ZrInLiBr6 (P-31c) by r2SCAN+rVV10 → calculated minimum direct band gap 1.77 eV
Al3Pt4Mn (R-3m) by DFT (r2SCAN) → spectral reflectance R(λ) at 450 nm 40 %, spectral reflectance R(λ) at 550 nm 52 %, spectral reflectance R(λ) at 633 nm 65 %, spectral reflectance R(λ) at 650 nm 67 %